Computed values

formula  symmetry  case  method  density of states within about 0.2 eV of the Fermi level [states/eV per atom]
tetragonal LaAgMgIn$_4$  P4/mmm, no. 123  -  r2SCAN+rVV10  0.412
orthorhombic BaAgZn$_2$Ga  Imm2, no. 44  at 3 GPa  AM05  0.488